Simulation summary

Calculations on LaY2ScSe6 [R3] with r2SCAN+rVV10 yield a conduction-band density-of-states effective mass of 4.9 m₀, a conduction band effective density of states N_c at room temperature of 2.8e+20 cm⁻³, an energy separation to the next conduction band of 0.02 eV, a m_h of 1.0 m₀, a valence band DOS mass of 0.93 m₀ and a hole effective density of states (Nv) at room temperature of 2.2e+19 cm⁻³.

With r2SCAN+rVV10, we obtain for Ca6P2N [P21/c] a D(E_F) of 0.040 per eV per atom.

With hybrid DFT (HSE06), we obtain for SnCdSbAs [Cc] a calculated direct band gap of 0.18 eV and a calculated band-gap energy (incl. SOC) of 0.00 eV.

With r2SCAN+rVV10, we obtain for Mn2TaSe6 [C2/m] a N(E_F) including spin-orbit coupling of 0.35 per eV per atom.

Calculations on Sc3Mg12Ag intermetallic [P4/mmm] with DFT (r2SCAN) yield an Ag-site V_zz of 0.16 ×10²¹ V/m² and a η of the EFG at Ag of 0.00.

Calculations on C8H5F [P2_1] with r2SCAN+rVV10 yield a B/G of 2.53, a longitudinal sound velocity of 3.35 km/s, a transverse elastic wave velocity v_t of 1.70 km/s, a Debye velocity of 1.91 km/s, a θ_Debye of 262 K and a minimum lattice thermal conductivity κ_min of 0.80 W/(m·K).

Calculations on the iron aluminum boride Fe10AlB3 [Fm-3m] with DFT (r2SCAN) yield a C11 of 291 GPa, a C12 of 135 GPa and a C44 of 85.7 GPa.

With DFT (r2SCAN), we obtain for the lithium copper aluminum oxide Li3CuAl2O6 [C2/m] a first-neighbor distance r(Al–O) of 1.91 Å, a first-neighbor distance r(Cu–O) of 1.98 Å and a first-neighbor distance r(Li–O) of 2.06 Å.

With r2SCAN+U+rVV10, we obtain for the rubidium cadmium chromium chloride Rb3CdCr2Cl9 [P-3m1] a net spin moment of 0.53 μB/atom.

With hybrid DFT (HSE06), we obtain for the thallium rhodium fluoride Tl2RhF5 [C2/c] a calculated band gap of 2.94 eV.

With r2SCAN+rVV10, we obtain for the barium titanium selenide BaTiSe3 [C222_1] a CIE 1976 lightness of 64, an a* value of 4, a b* value of 4 and a C* of 5.

With r2SCAN+U, we obtain for andradite (Fe2Ca3Si3O12) a maximum spin moment within an atomic sphere of 4.07 Bohr magnetons and an E(best non-AM order) − E(best AM order) of -1.0 meV per magnetic atom.

With r2SCAN+U, we obtain for the manganese tin oxide MnSnO4 [I-4m2] a mean Bader charge on manganese atoms of 2.04 e, a mean Bader charge on tin atoms of 2.64 e and a mean Bader charge on oxygen atoms of -1.17 e.

With DFT (r2SCAN), we obtain for the nickel titanium telluride NiTi3Te6 [R-3] a local magnetic moment on Ni of -0.74 Bohr magnetons and a local magnetic moment on Te of -0.06 Bohr magnetons.

Calculations on the palladium silver boride Pd3AgB [Pm-3m] with DFT (r2SCAN) yield a mean Bader charge on palladium atoms of -0.09 e, a mean Bader charge on silver atoms of 0.15 e and a mean Bader charge on boron atoms of 0.13 e.

With DFT (r2SCAN), we obtain for the strontium copper silicide SrCu4Si2 [Cmmm] a D(E_F) of 0.35 per eV per atom.

Calculations on HfRuIrIn [F-43m] with DFT (r2SCAN) yield a spectral reflectance R(λ) at 450 nm of 42 %, a spectral reflectance R(λ) at 550 nm of 47 %, a spectral reflectance R(λ) at 633 nm of 55 % and a spectral reflectance R(λ) at 650 nm of 55 %.

Calculations on Nb12RuAl3 intermetallic [Pmmm] with DFT (r2SCAN) yield an imaginary part of the interband dielectric function at 0.5 eV of 134, an imaginary part of the interband dielectric function at 0.75 eV of 74, an imaginary part of the interband dielectric function at 1 eV of 58, an imaginary part of the interband dielectric function at 1.25 eV of 50, an imaginary part of the interband dielectric function at 1.5 eV of 41 and an imaginary part of the interband dielectric function at 2 eV of 31.

Calculations on PdAu4In intermetallic [C2/m] with DFT (r2SCAN) yield a D(E_F) of 0.30 per eV per atom.

Calculations on AgScSnSe3 [Cmcm] with DFT (r2SCAN) yield an effective mass of electrons of 0.62 m₀.

Calculations on the scandium rhodium arsenide Sc3Rh4As4 [Immm] with DFT (r2SCAN) yield a bulk elastic modulus of 158 GPa.

Calculations on Ga3PSe3 [Pmn21] with r2SCAN shifted to the HSE06 gap yield a static refractive index n(0) of 2.70, an ion-clamped dielectric constant of 7.30, an index of refraction n for 589 nm light of 2.96, a long-wavelength Δn of 0.057, a Δn(589 nm) of 0.038 and a photon energy hν at the 1 per micron onset of direct absorption of 2.11 eV.

With r2SCAN+rVV10, we obtain for HfHSBr [R3m] a distance to the convex hull of 0.0 meV atom⁻¹, a cohesive energy of 4.76 eV/atom, a crystallographic density D_x of 6.84 g/cm³ and a formation energy with SOC of -1.359 eV/atom.

With r2SCAN+rVV10 shifted to the HSE06 gap, we obtain for K2SrPaS4 [P2/m] a principal index of refraction at λ = 589 nm with vibration direction 33° from c of 2.06, a n_b(589 nm) of 2.17 and an index of refraction at 589 nm along a principal axis tilted 14° from a of 2.28.